First-principles data

monoclinic Cu1 In1 O8 W2 (#15), (001) plane strained biaxially by +1% by PBEsol → E_strain 1.087 meV per atom, average in-plane stress (σxx + σyy)/2 (tensile > 0) 1.794 GPa
face-centered cubic ruthenium metal by WC → electronic density of states near the Fermi level (within about 0.4 eV) 1.076 states/eV per atom, maximum phonon frequency at Γ (simulation cell) 154.5 cm⁻¹
hexagonal Al1 C2 Cd1 Zr4 (#187), (0001) plane strained biaxially by -0.75% by PBEsol → electronic density of states near the Fermi level (within about 0.2 eV) 0.588 states/eV per atom
orthorhombic Hf1 O8 Si1 Zr2 (#25) by SevenNet-0 (machine-learned potential) → volume 11 Å^3/atom
trigonal C1 Ge2 Si2 Ta1 (#156) by PBEsol → volume 15 Å^3/atom
hexagonal ordered W0.5Mo0.5S2 (#187), 0.5 GPa by LDA → softest optical mode frequency at q = 0 (negative if unstable) 34.52 cm⁻¹
rhombohedral Au2 Cl1 O3 (#166) by SevenNet-0 (machine-learned potential) → second-order elastic constant C44 9.39 GPa
hexagonal Hf1 N6 Ru5 (#187) by r²SCAN → volume 13 Å^3/atom
cubic lanthanum aluminum oxide (#221) by PBEsol → cell length a 3.772 Å, calculated density 6.620 g/cm3, mean nearest-neighbour distance 2.042 Å, minimum first-shell coordination distance d_min of O 1.886 Å, longest center-to-vertex distance in the O coordination polyhedron 1.886 Å; vs experiment: a = 3.792 Å (cubic, cubic cell); LaAlO3 (pseudocubic perovskite, R-3c): density 6.51 g/cm³ (single crystal, 298 K)
cubic Cs1 K1 O1 (#216), (111) plane strained biaxially by +1.6% by WC → calculated Eg (direct) 2.580 eV
hexagonal Mo1 Ni1 Ru2 (#187) by r²SCAN → calculated energy band gap 0.0 eV
hexagonal ordered Hg0.75Cd0.25 (#194) by PBE (remark: doubtful) → mean nearest-neighbour distance 3.275 Å, cell length a 6.592 Å, average distance from the Hg site to its 12 nearest neighbors 3.314 Å